Task: estimate the RPBE result for phosphorus diffusing along a symmetric Σ3 (112)[11̄0] tilt boundary in FCC rhodium (remark: the same calculation in r2SCAN missed its lab check).
Answer: ΔE_seg (reference: most stable solute site in bulk Rh, negative = segregation favored) -1.41 eV